Computed values

H–Hf pair (neutral atoms, isolated), lowest state found, referenced to the free atoms by scalar-relativistic MP2 (remark: not checked against measurements; lacks spin-orbit coupling, which matters here) -> energy relative to the separated atoms at R = 1 Å 8.340 eV, energy relative to the separated atoms at R = 1.1 Å 4.373 eV, energy relative to the separated atoms at R = 1.2 Å 1.789 eV, energy relative to the separated atoms at R = 1.3 Å 0.099 eV, energy relative to the separated atoms at R = 1.4 Å -0.993 eV
the gas-phase reaction Si(OCH3)3(CH2CH2CH3) + Si(NH2)4 → Si(NH2)(OCH3)2(CH2CH2CH3) + Si(NH2)3(OCH3), second reactant: a molecular model of an amino group; surface modeled: silicon nitride by transition-state theory with Eckart tunneling on ωB97M-V//ωB97X-D3(BJ) (remark: not checked against measurements; a lower saddle may exist) -> log10 of the reaction efficiency k/k_coll at 100 °C in the high-pressure limit -18.5, log10 of the reaction efficiency k/k_coll at 200 °C in the high-pressure limit -16.3, log10 of the reaction efficiency k/k_coll at 300 °C in the high-pressure limit -14.9, log10 of the reaction efficiency k/k_coll at 400 °C in the high-pressure limit -13.9